{"compound": "TaRuCo2", "space_group": "P4/mmm", "method": "PET-OMat-S (machine-learned potential)", "enthalpy of formation [eV/atom]": -0.21}
{"compound": "Li2PdH4", "space_group": "I4/mmm", "method": "MACE-MPA-0+D3(BJ) (machine-learned potential)", "enthalpy of formation [eV/atom]": -0.38}
{"compound": "ordered Hf0.5Ti0.5C", "space_group": "R-3m, rhombohedral", "method": "DFT-PBE", "enthalpy of formation [eV/atom]": -0.89}
{"compound": "MgBe4SSe4", "space_group": "Imm2", "method": "PET-MAD-S 1.6 (machine-learned potential)", "enthalpy of formation [eV/atom]": -1.06}
{"compound": "rock-salt tin monophosphide", "space_group": "Fm-3m, cubic", "method": "DFT-PBE", "enthalpy of formation [eV/atom]": -0.03}
{"compound": "ZrSnS3Se", "space_group": "P3m1, trigonal", "method": "PBE+D3(BJ)", "enthalpy of formation [eV/atom]": -1.03}
{"compound": "Mn2AsBr", "space_group": "P3m1, trigonal", "method": "optB88-vdW", "enthalpy of formation [eV/atom]": -0.17}
{"compound": "IrNiCu2", "space_group": "Cm, monoclinic", "method": "DFT-PBEsol", "enthalpy of formation [eV/atom]": 0.10}